First-principles data

At the r²SCAN level, the (10-11) surface of SrPt5 (space group P6/mmm) (ending in Pt over SrPt2) shows a WF of 4.4 eV.
According to RPA+ on r2SCAN's orbitals, Fe migration by the interstitial mechanism in La2O3 (hexagonal, charge +1, unpaired electrons: 3) (remark: this method missed its lab check) has a diffusion barrier in the (0 0 1) plane of 1.02 eV.
According to r2SCAN+rVV10, the (011) face of Er6CoBr10 (space group #2) (Br-terminated, with Br (out of ErBr), Br, Er (out of ErBr), Er and ErBr beneath) has a surface energy γ of 0.2 J/m^2.
According to r2SCAN with HSE06 band edges, interstitial H in LaPdSbO6 (space group P312) has a number of unpaired electrons in the +1 charge state of 0.00, a number of unpaired electrons in the 0 charge state of 1 and a number of unpaired electrons in the -1 charge state of 0.00.
At the r²SCAN level, the (10-11) face of Ag6MnF12 (space group #148) (F-terminated, with Ag, F and Ag beneath) shows a surface energy γ of 0.3 J/m^2.
According to r²SCAN, the (100) face of W3Fe3N (space group #227) (terminated by N (out of Fe2N2), with 2 Fe beneath and, on the other side, terminated by Fe2N (out of Fe2N2), with 2 Fe beneath) has a surface energy averaged over both terminations of 2.92 J/m^2 and an average isotropic surface stress (positive = tensile) of 2.5 N/m.
According to r²SCAN, the (100) surface of Ba2Gd(BO3)2Cl (space group P21/m) (ending in O over Ba, from the bulk band edges) has a conduction band minimum below the vacuum level of 1.1 eV.
According to r²SCAN, the (10-10) face of V3S4 (trivanadium tetrasulfide) (space group #176) (terminated by half a layer of S, with V beneath) has a WF of 5.2 eV.